[rev-vdW-DF2] Nb3Si2 (P4/mbm), Sr substituting for Nb (6-fold site), 1 in 18: D(E) averaged from about 0.4 eV below to about 0.4 eV above E_F = 0.548 states/eV per atom
[BLYP] ordered Ge1.5Si3.5C (P3m1): D(E) averaged from about 0.4 eV below to about 0.4 eV above E_F = 0.086 states/eV per atom
[rev-vdW-DF2] AlB2-type magnesium diboride: D(E) averaged from about 0.4 eV below to about 0.4 eV above E_F = 0.213 states/eV per atom
[PBEsol] Ti2WMoC3 (P1), Cr dopant on a Ti site (site 2 of 2), 1 in 8: D(E) averaged from about 0.4 eV below to about 0.4 eV above E_F = 0.377 states/eV per atom
[r2SCAN+rVV10] Cu2ZnO4 (R3m): D(E) averaged from about 0.4 eV below to about 0.4 eV above E_F = 0.648 states/eV per atom
[vdW-DF2] NbB3 (C2/c): D(E) averaged from about 0.4 eV below to about 0.4 eV above E_F = 0.256 states/eV per atom
[HSE06] Sc2MnGe2 (P4/mbm), Cu dopant on a Mn site, 1 in 6 (remark: not the ground state): D(E) averaged from about 0.4 eV below to about 0.4 eV above E_F = 0.348 states/eV per atom, spin polarisation near the Fermi level = -6.53 %, net magnetic moment of the simulation cell (spin only) = 21.76 Bohr magnetons, highest spin magnetic moment among all atomic sites = 4.352 Bohr magnetons
[BEEF-vdW] MgMnIn4Se8 (R3m) (remark: not the ground state): D(E) averaged from about 0.4 eV below to about 0.4 eV above E_F = 0.133 states/eV per atom, spin polarisation near the Fermi level = 80.56 %, highest spin magnetic moment among all atomic sites = 4.307 Bohr magnetons